[r²SCAN] Sr₂Ag₂AsP (P6̄m2): conduction-band effective mass parallel to the ab plane = 0.042 m₀, effective mass of electrons along the crystallographic c axis = 0.32 m₀
[r2SCAN+rVV10] RbAl(NH2)4 (P4/n): conduction-band effective mass parallel to the ab plane = 0.41 m₀, effective mass of electrons along the crystallographic c axis = 0.48 m₀